DFT results

Li₄Sr₂AsPH₂ (Amm2, No. 38) by HSE06 hybrid DFT -> electron band mass 0.75 m_0
Mg₃Pb₄Se₇ (C2/m, No. 12) by HSE12 -> electron band mass 0.23 m_0
AsSe₂ (C2/m, No. 12), two-dimensional (2D) nanosheet, 3-layer slab by r2SCAN+rVV10 -> electron band mass 0.21 m_0
GaScInN3 (Cc) by r2SCAN meta-GGA -> electron band mass 0.32 m_0
KSeO₄F (P1̄, No. 2) by r2SCAN meta-GGA -> electron band mass 2.58 m_0
TlAu₃O₆ (C2/m, No. 12) by r2SCAN+rVV10 -> electron band mass 1.54 m_0
MgCd₃STe₃ (P3m1, No. 156) by r2SCAN+D4+SOC -> electron band mass 0.13 m_0
MgCd3SSe3 (Cm) by PBEsol+D3(BJ) -> electron band mass 0.10 m_0